Ti2Pd9Au in P4/mmm, 197Au Mössbauer spectrum by r²SCAN → Mössbauer quadrupole splitting of gold 0.59 mm/s, V$_{zz}$(Au) 5.59 ×10²¹ V/m², gold electric field gradient (EFG) asymmetry parameter 0.00
HgO$_{2}$Yb in R$\bar{3}$m, no. 166 by r²SCAN → V$_{zz}$(Hg) -46.3 ×10²¹ V/m², mercury electric field gradient (EFG) asymmetry parameter 0.01, magnitude of C$_{Q}$(Hg) 433 MHz, highest NQR transition frequency for Hg 217 MHz
Cu$_{2}$Pd$_{3}$V in P4/mmm, no. 123 by r²SCAN → critical temperature for antiferromagnetic order 142 K, magnetic transition temperature (MFA) 200 K, Curie-Weiss temperature θ$_{CW}$ -149 K, total magnon bandwidth W$_{mag}$ 223 meV, max. magnon speed 59 km s⁻¹
Mg2RuGe in P63/mmc by r²SCAN → width of the hyperbolic region 0.16 eV
dzharkenite (FeSe$_{2}$), Se-site vacancy, defect formation energy minimized over growth conditions by r2SCAN with HSE06 band edges → defect formation energy at mid-gap 2.14 eV
Ir$_{3}$Mg$_{2}$PtSi$_{4}$ in P$\bar{4}$m2, no. 115 by r²SCAN → V$_{zz}$(Pt) 23.0 ×10²¹ V/m², platinum electric field gradient (EFG) asymmetry parameter 0.00
KNaS in Pnma, no. 62, Mn replacing Na, defect formation energy minimized over growth conditions by r2SCAN with HSE06 band edges (remark: further charges may be stable) → defect formation energy at mid-gap 0.08 eV
Ga$_{3}$Ge$_{2}$IrScY$_{2}$ in Amm2, no. 38 by r²SCAN → V$_{zz}$(Ir) -5.08 ×10²¹ V/m², iridium electric field gradient (EFG) asymmetry parameter 0.84, magnitude of C$_{Q}$(Ir) 100 MHz, highest NQR transition frequency for Ir 55.6 MHz
As$_{2}$Cd in I4$_{1}$22, no. 98 by GW (G₀W₀@r2SCAN) → calculated VBM–CBM gap 0.94 eV; vs measured: band gap = 1.0 eV (298 K)
Ag$_{2}$CdS$_{2}$Se$_{2}$Sn in Fmm2, no. 42 by r2SCAN+rVV10 → root-mean-square displacement of Ag along one axis at 0 K 0.061 Å, root-mean-square displacement of Cd along one axis at 0 K 0.050 Å, root-mean-square displacement of Sn along one axis at 0 K 0.041 Å, root-mean-square displacement of Se along one axis at 0 K 0.050 Å, root-mean-square displacement of S along one axis at 0 K 0.056 Å
Bi$_{7}$O$_{20}$P$_{4}$ in P$\bar{1}$, no. 2 by r²SCAN → heat of formation -1.88 eV atom⁻¹
O$_{7}$TaY$_{3}$ in C222$_{1}$, no. 20, Gd replacing Y, 4a site, fractional coordinates -0.03, 0, 0, growth limit where the defect forms most readily by r2SCAN with HSE06 band edges (remark: Its formation energy is below zero at every Fermi level, so either the crystal takes up this defect in bulk, or a competing phase that would limit it isn't listed) → defect formation energy at mid-gap -0.11 eV
AgAl5Te8 in P-42m by r2SCAN + SOC (remark: The undoped crystal's own electrons and holes change the coefficient by 10 μV/K or more up to 10¹⁸ per cm³ at 900 K, and the second set's often at heavier doping and lower temperature too. Those values hang on the gap, and on giving electrons and holes the same relaxation time. r2SCAN usually makes a gap too narrow. HSE06 gives these bands a gap of 1.63 eV) → intrinsic σ/τ along the a axis at 600 K 6.1e-05 ×10¹⁸ per Ω m s, undoped conductivity σ along lattice vector c divided by scattering time τ at 600 K 2.3e-05 ×10¹⁸ per Ω m s
AuGeN$_{2}$V$_{4}$ in P$\bar{6}$m2, no. 187 by r2SCAN + SOC → MAE density -1.19 MJ/m³, magnetocrystalline anisotropy energy -0.18 meV per magnetic atom
PtSe$_{4}$ in P2$_{1}$/c, no. 14 by r2SCAN+rVV10 → position of the lowest plasmon resonance 4.88 eV, extent of the optically clear region above the plasmon energy 0.00 eV
Y4C2O in Imma by r²SCAN → N_4d(E$_{F}$) of Y in states/(eV·Y atom) 0.33, N_2p(E$_{F}$) of C in states/(eV·C atom) 0.071, N_2p(E$_{F}$) of O in states/(eV·O atom) 0.022
Au$_{6}$Bi$_{2}$Si in Fm$\bar{3}$m, no. 225, Au-197 Moessbauer spectrometry by r²SCAN → Mössbauer quadrupole splitting of gold -1.01 mm/s, V$_{zz}$(Au) -9.53 ×10²¹ V/m², gold electric field gradient (EFG) asymmetry parameter 0.00
BaAg2SiTe2Se2 in C2 by r2SCAN+rVV10 → root-mean-square displacement of Ag along one axis at 298 K 0.204 Å, root-mean-square displacement of Ba along one axis at 298 K 0.130 Å, root-mean-square displacement of Si along one axis at 298 K 0.110 Å, root-mean-square displacement of Te along one axis at 298 K 0.125 Å, root-mean-square displacement of Se along one axis at 298 K 0.126 Å
Ti2CrCu in P4/mmm by r²SCAN → T$_{Curie}$ 730 K, magnetic transition temperature (MFA) 1060 K, Curie-Weiss temperature θ$_{CW}$ 1060 K, total magnon bandwidth W$_{mag}$ 439 meV
stannite-type Cu$_{2}$HgS$_{4}$Sn, antisite Cu on the Sn sublattice by HSE06 → (2-/1-) charge transition level above the VBM 0.46 eV, (2-/1-) charge transition level below the CBM 0.23 eV
AsLa$_{6}$O$_{12}$ in R$\bar{3}$, no. 148 by HSE06 → calculated VBM–CBM gap 0.40 eV
non-crystalline Ge$_{6}$Se$_{57}$Te$_{37}$ by r2SCAN with HSE06's shift → calculated Tauc band gap 1.022 eV
AgC$_{2}$N$_{3}$ in P3$_{1}$21, no. 152, holes by r2SCAN + SOC → 600 K Seebeck coefficient when doped to 1e+18 carriers per cubic centimeter 820 μV K⁻¹, 600 K Seebeck coefficient when doped to 1e+19 carriers per cubic centimeter 621 μV K⁻¹, 600 K Seebeck coefficient when doped to 1e+20 carriers per cubic centimeter 424 μV K⁻¹, 600 K Seebeck coefficient when doped to 1e+21 carriers per cubic centimeter 231 μV K⁻¹
NaHgSb in P63mc by r2SCAN+rVV10 → magnitude of C$_{Q}$(Hg) 62.8 MHz, highest NQR transition frequency for Hg 31.4 MHz